DFT results

Within DFT-r2SCAN, Mg2Y on 4H-SiC(0001) is found to have an interface energy per unit area of 0.92 J/m².

Within HSE06+SOC, an In0.6875Al0.3125As0.5P0.5/Ga0.6875In0.3125As heterostructure, strained to InP (001) is found to have a conduction band step from In0.6875Al0.3125As0.5P0.5 to Ga0.6875In0.3125As of -0.470 eV, a valence band step from Ga0.6875In0.3125As to In0.6875Al0.3125As0.5P0.5 of -0.394 eV, a calculated energy gap of In0.6875Al0.3125As0.5P0.5 of 1.453 eV and a calculated energy gap of Ga0.6875In0.3125As of 0.589 eV.

Within r²SCAN+rVV10, GaS (0001) on top of K2S (111) is found to have a work per unit area to separate the interface into two free surfaces of 0.19 J/m², a shortest interatomic distance across the interface of 3.30 Å and an interface dipole potential of 0.74 eV.

Within HSE06+SOC, an Al0.6875Ga0.3125As0.75Sb0.25/Al0.9375Ga0.0625As0.75Sb0.25 heterostructure, strained to GaAs (001) is found to have a conduction band step from Al0.6875Ga0.3125As0.75Sb0.25 to Al0.9375Ga0.0625As0.75Sb0.25 of -0.134 eV, a valence band step from Al0.9375Ga0.0625As0.75Sb0.25 to Al0.6875Ga0.3125As0.75Sb0.25 of 0.115 eV, a calculated energy gap of Al0.6875Ga0.3125As0.75Sb0.25 of 1.427 eV and a calculated energy gap of Al0.9375Ga0.0625As0.75Sb0.25 of 1.408 eV.

Within r²SCAN with HSE06 band edges, Cr3Ga on 3C-SiC(110) (remark: this method failed its lab check) is found to have an n-type barrier height of 0.53 eV and a p-type barrier height of 1.69 eV.

Within r²SCAN+rVV10 with HSE06 band edges, HgI2/In2Se3-oct bilayer is found to have a conduction band step from In2Se3-oct to HgI2 of 1.461 eV.

I41/a SrMoO4(112) on R-3m RbLuO2(10-14) was studied in r²SCAN+rVV10 with HSE06 band edges, where its valence band step from RbLuO2 to SrMoO4 equals -1.72 eV and its conduction band step from RbLuO2 to SrMoO4 equals -1.71 eV.

Within r²SCAN+rVV10, PtCoO2 (0001) on top of ε-GaSe (0001) is found to have a shortest interatomic distance across the interface of 2.38 Å and an interface dipole potential of 0.71 eV.

largely disordered Ta3Ba on amorphous ZrO2 with 7 O/nm² between them was studied in r²SCAN with HSE06 band edges (remark: a learned potential made the glass; doubtful), where its p-type barrier height equals 4.345 eV.

Within r²SCAN+rVV10, ZrSiSe (001) on top of SrSn (010) is found to have a work per unit area to separate the interface into two free surfaces of 0.95 J/m², a shortest interatomic distance across the interface of 3.00 Å and a contact potential difference Φ(ZrSiSe) − Φ(SrSn) of 2.83 eV.

Within r²SCAN+rVV10, FeNiTe4 in bilayer form (remark: this method failed a lab check: work of separation) is found to have an energy per unit area required to separate the layers of 0.492 J/m².

Fm-3m ZrN(100) on Pmc21 AlInN2(010) [wurtzite (10-10)] was studied in r²SCAN+rVV10, where its shortest interatomic distance across the interface equals 2.10 Å and its interface dipole potential equals -1.93 eV.

Within dielectric-dependent PBE0, Si covered by a-Zn0.6Ti0.4O1.4 (remark: a learned potential made the glass; this method failed its lab check) is found to have a calculated gate dielectric bandgap of 4.802 eV.

Within r²SCAN with hybrid band edges, GaN covered by a-Al0.9Nb0.1O1.6 (remark: a learned potential made the glass; this method failed a lab check: barrier for electrons) is found to have a conduction band offset (CBO, Al0.9Nb0.1O1.6 relative to GaN) of 2.437 eV.

an YPt2 contact to AlN (000-1) was studied in r²SCAN with HSE06 band edges (remark: this method failed its lab check), where its n-type barrier height equals 1.74 eV and its p-type barrier height equals 3.87 eV.

Within DFT-r2SCAN, a HfZn2 contact to CdS (000-1) is found to have an interface energy per unit area of -0.42 J/m².